{"compound": "a-InGaZnO₄ cooled at a rate of 270 × 10¹² K/s", "system": "O atom (bonded to 2 In and 1 Ga at 1.87 to 2.20 Å), defect-free, quenched sample 2", "method": "r2SCAN with semicore states", "remark": "such values missed their lab check; a learned potential made the glass", "¹⁷O quadrupole coupling constant (C_Q) [MHz]": 6.03}
{"compound": "hexafluorobutadiene adsorbed on bare Cu(111)", "system": "coverage 1.14 per nm², intact", "method": "vdW-DF2", "d_min(C_ads-Cu_surf) [Å]": 2.12}
{"compound": "reaction HfCp(NH)* → HfCpN* + H* on Hf/N-terminated HfN(100)", "method": "optB88-vdW//rev-vdW-DF2", "remark": "the same calculation in rev-vdW-DF2 missed its lab check; the program warned about an electronic state; the barrier may be too low, as DFT didn't follow the whole path", "activation barrier relative to the adsorbed reactant [eV]": 1.04}
{"compound": "perovskite polymorph of NaTaO₃", "system": "(001) film at +3% biaxial strain, space group Cc, pseudocubic axes a ≤ b", "method": "DFT (LDA)", "remark": "not checked against measurements", "cell parameter a [Å]": 3.962, "lattice constant b [Å]": 3.962, "unit-cell dimension c [Å]": 3.809, "V per formula unit [Å³]": 59.80, "average bond angle at anions shared by neighboring octahedra [degrees]": 159.6}
{"compound": "cubic Si", "space_group": "Fd-3m, no. 227", "system": "interstitial Cr at the perfect screw dislocation, Burgers vector 1/2⟨110⟩, line along ⟨110⟩, core structure: glide set, reconstructed with a double period, one defect per 15.4 Å of line", "method": "DFT (r2SCAN)", "remark": "this method missed its lab check; the clean core has a lower form, which was corrected for", "segregation energy to the dislocation for charge state +1, sign chosen so that positive means attraction [eV]": 0.67, "segregation energy to the dislocation for charge state 0, sign chosen so that positive means attraction [eV]": 1.00}
{"compound": "polar orthorhombic (space group No. 29) HfO₂ co-substituted with Al (3.12% of cation sites) and Gd (3.12% of cation sites) plus compensating O-site vacancies (1.56% of O sites)", "system": "stress-free, one quasi-random Hf30AlGdO63 cell, single domain, axis 1 the long one and 3 along the polarization as counted from fluorite", "method": "hybrid DFT (HSE06)", "remark": "not checked against measurements", "elastic stiffness C44 [GPa]": 88, "elastic stiffness C55 [GPa]": 71, "elastic stiffness C66 [GPa]": 117}
{"compound": "orthorhombic Ru₂Si", "space_group": "Pnma, no. 62", "system": "freestanding 0.44 nm (100) film, 10 atomic layers, both faces Ru-terminated and cut 0.18 Å above the next Si layer", "method": "PBEsol on rescaled r2SCAN geometries", "remark": "this method missed its lab check on elements' work functions", "electron work function [eV]": 4.60}
{"compound": "the aqueous conversion of [Fe(CN)4(H2O)2]²⁻ (octahedral, singlet, ligand bound by 4 C) to [Fe(CN)4]²⁻ (tetrahedral, quintet, ligand bound by 4 C)", "system": "balanced by liquid water; ligand, in any protonation state: cyanide", "method": "ωB97M-V/SMD//B3LYP-D4 with 12 explicit outer waters and a learned potential's vibrations", "remark": "not checked against measurements; unsure by about 10 kJ/mol; a species may have a lower form", "standard-state Gibbs free energy change (25 °C) [kJ/mol]": 65.0}
{"compound": "wurtzite GaN", "space_group": "P6₃mc, no. 186", "system": "Auᵢ defect, net spin 0 μB at charge +1 and 1 μB at charge 0, in a metastable form at charge +1", "method": "DD-r2SCAN", "remark": "from an extrapolated curve; such values missed their lab check", "Franck–Condon shift dFC in charge state 0, from the geometry of charge state +1 [eV]": 1.24}
{"compound": "metal-insulator-metal stack of amorphous HfO₂ and amorphous SiO₂ with TiN(001) electrodes (oxygen excess of 1.7 nm⁻²)", "system": "H on O's site (2.1 Å into the amorphous HfO2 from the electrode's outer plane; nearest its centre are H at 0.0 Å, Hf at 2.0 Å and Hf at 2.1 Å) in a stack", "method": "PBEsol on r2SCAN geometries", "remark": "atoms' shifts narrowly missed their lab check; one small model of the interface", "initial-state ΔBE(N 1s) due to the defect (avg. of 2 atoms, 2.8 Å from defect center) [eV]": 0.12, "initial-state O 1s XPS shift produced by the defect at a single atomic site 3.1 Å from its center [eV]": 0.08, "initial-state N 1s XPS shift produced by the defect at a single atomic site 3.1 Å from its center [eV]": 0.08, "initial-state O 1s XPS shift produced by the defect at a single atomic site 3.2 Å from its center [eV]": 0.15, "initial-state N 1s XPS shift produced by the defect at a single atomic site 3.2 Å from its center [eV]": 0.05, "initial-state O 1s XPS shift produced by the defect at a single atomic site 3.3 Å from its center [eV]": 0.06}
{"compound": "Cu₂O(100) slab with 5.6 bridge-bonded OH per nm² (native Cu oxide model)", "system": "inhibitor layer of butanethiol (bound by BuSH + OH* → C4H9S* + H2O), 1.43 nm² cell", "method": "rev-vdW-DF2//r2SCAN+rVV10", "remark": "r2SCAN+rVV10 missed its lab check on layers' densities and losses", "reaction energy per additional molecule on increasing the coverage from 0 to 0.7 nm⁻² [eV]": -1.15, "reaction energy per additional molecule on increasing the coverage from 0.7 to 1.4 nm⁻² [eV]": -1.19, "reaction energy per additional molecule on increasing the coverage from 1.4 to 2.1 nm⁻² [eV]": -1.32, "reaction energy per additional molecule on increasing the coverage from 2.1 to 2.8 nm⁻² [eV]": -1.28, "reaction energy per additional molecule on increasing the coverage from 2.8 to 3.5 nm⁻² [eV]": -1.26, "reaction energy per additional molecule on increasing the coverage from 3.5 to 4.2 nm⁻² [eV]": -1.31}
{"compound": "gas-phase dissociation SnCl2(OMe) → SnCl2 + OCH3", "method": "r2SCAN-D4//ωB97X-D3(BJ)", "remark": "not checked against measurements", "ΔE_diss(0 K) [eV]": 1.32}